TiBa15P48 (space group #1) by r2SCAN+rVV10 → formation energy -0.78 eV/atom
Zr4InSr23O32 (space group #65) by r2SCAN0 → formation energy -3.09 eV/atom
InSbSe3 (space group #36) by rev-vdW-DF2 → formation energy -0.37 eV/atom
Ag3RbTe2 (space group #12) by r2SCAN+rVV10 → formation energy -0.45 eV/atom